Pd5Zn [P-62m], (10-10) surface, 12.3 Å film
functional: r2SCAN+D3(BJ)
workfunction: 4.65 eV

Sc5SnTe5 (1 0 0) [No. 12], 18.4 Å film
functional: PBEsol
workfunction: 3.93 eV

CaScSe2 (11-20) [No. 166], 5.9 Å film
functional: r2SCAN
workfunction: 2.63 eV

LiMoOsAl [F-43m], (110) surface, 10.6 Å film
functional: optB86b-vdW
workfunction: 4.20 eV

Hf4MoGe3 (1 0 1) [No. 140], 9.3 Å film
functional: r2SCAN+SOC
workfunction: 3.85 eV

BaSrIn (1 1 0) [No. 216], 5.8 Å film
functional: PBEsol
workfunction: 2.59 eV

Au5Cu3 [P4/mmm], (110) surface, 10.0 Å film
functional: r2SCAN
workfunction: 4.88 eV

LaIrAl2 [Cmcm], (001) surface, 14.6 Å film
functional: r2SCAN
workfunction: 3.82 eV

PdAu3Al (0 0 1) [No. 12], 18.4 Å film
functional: PBEsol
workfunction: 4.74 eV

PtTe5 [P2/m], (100) surface, 20.4 Å film
functional: rVV10
workfunction: 4.93 eV

Ti4NiZn (1 1 0) [No. 123], 6.3 Å film
functional: LDA
workfunction: 3.58 eV

ZrReS4 [No. 12], two-dimensional crystal, 3 layers
functional: BEEF-vdW
workfunction: 6.04 eV

NbW4Mo [Amm2], (010) surface, 7.9 Å film
functional: PBEsol
workfunction: 4.17 eV

TiPtSi2 (1 0 0) [No. 31], 6.0 Å film
functional: r2SCAN+SOC
workfunction: 4.58 eV

Cr6Rh5Pt (0 0 1) [No. 71], 16.7 Å film
functional: PBEsol
remark: doubtful
workfunction: 4.79 eV

Mg2LaInSi (1 0 0) [No. 107], 4.4 Å film
functional: PBEsol
workfunction: 3.49 eV